Ni3Si2 (Cmcm) | optB88-vdW//rev-vdW-DF2 | E_f -0.43 eV/atom [measured: Ni3Si2 (Cmc21): formation enthalpy = -232.3 kJ/mol (298 K)]
ZrO2(-111) (monoclinic, hydroxylated, bridging OH at 4.5 nm⁻²), surface Zr atom (bonded to 6 O, and to O of the adsorbate; 1.7 Å below the adsorbate-free surface's top heavy atom) beside intact adsorbed EtOH, surface concentration Γ = 0.75 nm⁻² | r2SCAN ΔSCF on r2SCAN+rVV10 geometries (remark: its lab check passed, but had no case like this; its calibration, in a metal, may not carry over; a bond of the surface opens; less sure for a transition metal in a compound) | zirconium 3d5/2 ionisation energy referred to the adsorbate-free surface's vacuum level after calibration against a single measured line 186.15 eV
adlayer of atomic F on Si-terminated IrSi(011) (axes b < a < c), A = 1.57 nm² | rev-vdW-DF2 | work function Φ at 0.6 nm⁻² 5.18 eV | average Bader charge per adsorbate at a coverage of 0.6 nm⁻² -0.86 e | work function Φ at 2.5 nm⁻² 5.88 eV | average Bader charge per adsorbate at a coverage of 2.5 nm⁻² -0.85 e | work function Φ at 5.1 nm⁻² 6.68 eV | average Bader charge per adsorbate at a coverage of 5.1 nm⁻² -0.84 e
S + Ir system (two neutral atoms in free space), lowest-lying state found, measured from the free-atom dissociation limit | scalar-relativistic PBE0 (remark: not checked against measurements) | potential energy of interaction with the atoms 0.3 Å apart 7218.6 eV | potential energy of interaction with the atoms 0.35 Å apart 4839.7 eV | potential energy of interaction with the atoms 0.4 Å apart 3353.8 eV | potential energy of interaction with the atoms 0.45 Å apart 2369.3 eV | potential energy of interaction with the atoms 0.5 Å apart 1706.0 eV | potential energy of interaction with the atoms 0.6 Å apart 942.8 eV
amorphous In-Ga-Zn oxide (In:Ga:Zn = 10:1:1), O atom (bonded to 4 In at 2.17 to 2.33 Å), defect-free, quenched sample 1 | r2SCAN with semicore states (remark: such values missed their lab check; a learned potential made the glass) | ¹⁷O C_Q -2.79 MHz
a-In–Ga–Zn–O with cation ratio In:Ga:Zn = 5:1:6, O atom (bonded to 2 In, 1 Ga and 1 Zn; 3.27 Å from the defect) at an O vacancy holding two H (charge +2; as one H on metal and a hydroxyl; the missing O was bonded to 2 In and 1 Ga; nearest metals Ga at 1.7 Å, In at 2.1 Å, Zn at 3.2 Å, In at 3.3 Å and Zn at 3.4 Å) | DFT (r2SCAN) (remark: not checked against measurements; a learned potential made the glass; without the cell's charged background, about 0.2 eV higher per unit of positive charge; with the core hole its sign may differ) | O 1s XPS binding energy shift (initial-state approximation) referenced to the mean of all O sites in the defect-free film 0.29 eV | initial-state chemical shift of the O 1s XPS binding energy from the same atom's defect-free value -0.25 eV
layer of H adatoms on the Si-terminated (10-12) surface of TaSi2, A = 1.53 nm² | optB88-vdW//rev-vdW-DF2 (remark: not checked against measurements; the surface itself rearranges; at best metastable in rev-vdW-DF2) | adlayer formation energy per adsorbate at 23.6/nm², with gas-phase H2 as the reference state -0.05 eV
Ag-for-In substitution in a freestanding monolayer of InSe | r2SCAN+rVV10 + spin-orbit coupling (remark: such values missed their lab check) | (+2/+1) charge transition level above the VBM -0.73 eV | (+2/+1) charge transition level below the CBM 2.77 eV | (+2/+1) charge transition level relative to the vacuum level -6.97 eV | (+1/0) charge transition level above the VBM -0.18 eV | (+1/0) charge transition level below the CBM 2.23 eV | (+1/0) charge transition level relative to the vacuum level -6.42 eV